Calculated properties

1T-HfSe2 monolayer, free-standing, with one top-side Se point vacancy and one Bi atom was studied in RPBE on r²SCAN+rVV10 geometries (remark: not checked against measurements; may not be converged), where its penetration barrier from above, relative to the landing site equals 3.88 eV and its energy barrier for penetration through the sheet from below, measured from the landing site equals 1.86 eV.
Within HSE06+rVV10 on r²SCAN+rVV10 geometries, single bismuth atom on free-standing graphene with a V6 hexavacancy (one ring) (remark: not checked against measurements; the top is a crossing of two electronic states; assumes that the spin changes freely; leaving the opening costs more) is found to have a permeation barrier across the sheet, referenced to the landing site of 0.19 eV.
one Mo atom on free-standing pristine monolayer 1T-HfS2 was studied in HSE06+rVV10 on r²SCAN+rVV10 geometries (remark: not checked against measurements), where its permeation barrier across the sheet, referenced to the landing site equals 2.91 eV.
Within r²SCAN+rVV10, Sb single atom + 2 V_S2 (adjacent columns) in free-standing 1H-MoS2 monolayer (remark: not checked against measurements; leaving the opening costs more) is found to have a permeation barrier across the sheet, referenced to the landing site of 2.66 eV.
Within RPBE on r²SCAN+rVV10 geometries, one Ag atom on free-standing pristine monolayer 1H-WSe2, at 6% biaxial tension (remark: not checked against measurements) is found to have a permeation barrier across the sheet, referenced to the landing site of 1.93 eV.
Within rev-vdW-DF2 on r²SCAN+rVV10 geometries, one Au atom on free-standing monolayer 1H-WSe2 with a vacancy of one W and three of its Se neighbours (cut from the upper face) (remark: not checked against measurements; leaving the opening costs more) is found to have a penetration barrier from above, relative to the landing site of 0.25 eV, an energy barrier for penetration through the sheet from below, measured from the landing site of 0.12 eV and a through-plane migration barrier across the sheet from the deepest site of 0.32 eV.
one strontium atom on free-standing monolayer 1H-WS2 with one tungsten vacancy was studied in RPBE on r²SCAN+rVV10 geometries (remark: not checked against measurements; leaving the opening costs more), where its permeation barrier across the sheet, referenced to the landing site equals 1.38 eV.
one Al atom on a free-standing pristine WS2 monolayer with the trigonal prismatic 1H structure was studied in RPBE on r²SCAN+rVV10 geometries (remark: not checked against measurements), where its permeation barrier across the sheet, referenced to the landing site equals 4.59 eV.
single Rh atom on unsupported 1H-phase MoS2 monolayer with a pore left by removing one Mo and its full shell of six S was studied in r²SCAN+rVV10 (remark: not checked against measurements; the empty opening is metastable; the atom falls into the opening, which then holds it; leaving the opening costs more), where its permeation barrier across the sheet, referenced to the landing site equals 0.00 eV.
Within r²SCAN+rVV10, 1T-TiS2 monolayer, free-standing, with one top-side S point vacancy and one Mo atom (remark: not checked against measurements; a trap on the path costs more to leave; assumes that the spin changes freely) is found to have a penetration barrier from above, relative to the landing site of 0.56 eV and an energy barrier for penetration through the sheet from below, measured from the landing site of 1.21 eV.
one Cs atom on a free-standing pristine MoS2 monolayer with the trigonal prismatic 1H structure was studied in rev-vdW-DF2 on r²SCAN+rVV10 geometries (remark: not checked against measurements), where its permeation barrier across the sheet, referenced to the landing site equals 13.40 eV.
Within RPBE on r²SCAN+rVV10 geometries, isolated Al atom on free-standing monolayer 1H-MoS2 with one Re-for-Mo substitution (remark: not checked against measurements) is found to have a permeation barrier across the sheet, referenced to the landing site of 2.96 eV.
Within rev-vdW-DF2 on r²SCAN+rVV10 geometries, one Ti atom on a free-standing pristine MoTe2 monolayer with the trigonal prismatic 1H structure (remark: not checked against measurements; a trap on the path costs more to leave; assumes that the spin changes freely) is found to have a permeation barrier across the sheet, referenced to the landing site of 0.37 eV.
Mg single atom on suspended monolayer h-BN with a single V_N defect was studied in r²SCAN+rVV10 (remark: not checked against measurements), where its penetration barrier from above, relative to the landing site equals 3.08 eV and its energy barrier for penetration through the sheet from below, measured from the landing site equals 3.08 eV.
Within RPBE on r²SCAN+rVV10 geometries, one Cr atom on a free-standing 1H-MoTe2 monolayer with a top-bottom Te vacancy pair at the closest possible separation (remark: not checked against measurements; assumes that the spin changes freely; leaving the opening costs more) is found to have a permeation barrier across the sheet, referenced to the landing site of 0.74 eV.
one Ga atom on free-standing monolayer 1H-MoS2 with one S vacancy in the upper face was studied in r²SCAN+rVV10 (remark: not checked against measurements), where its penetration barrier from above, relative to the landing site equals 4.92 eV and its energy barrier for penetration through the sheet from below, measured from the landing site equals 4.59 eV.